Simulation summary

When LiFeN (No. 186) (+1.5% uniaxial deformation along [0001]) is calculated with DFT (PBEsol), the lattice constant a is 2.931 Å, the lattice constant c is 8.543 Å, the density is 4.013 g/cm³, the mean distance to the nearest neighbour is 1.918 Å, the shortest distance from Fe to its first shell of neighbours is 1.759 Å and the longest distance from Fe to its first shell of neighbours is 1.759 Å. When trigonal Ti2C (No. 166) (-1% equibiaxial strain in (10-10)) is calculated with DFT (PBE), the density of states within about 0.2 eV of the Fermi level is 0.597 states/eV per atom, the mean Fermi velocity is 2.994 10⁵ m/s, the energy relative to the unstrained cell is 2.258 meV/atom and the mean in-plane stress, positive in tension is -2.985 GPa.